Simulation summary

Crystal & System & Functional & Remark & Segregation energy from a substitutional site in bulk Mo (negative if bound) [eV] \\
\hline
interfacial Zn in the Mo(110)/Si3N4(0001) coincidence interface (beta polymorph of Si3N4) & most compressed Mo site, solute density 1/1.05 nm⁻², coincidence cell 15:2, twist 19.5°, ε(Si3N4) = 3.6%, 1.5% & r2SCAN & not checked against measurements; an idealized interface, with no sites tried inside the Si3N4 & 0.39 \\
As impurity at the bcc Mo Σ7 (321)[-111] symmetric tilt GB & one solute per 0.93 nm² of GB, occupying the most loosely packed Mo site & r2SCAN & this method missed its lab check & -0.57 \\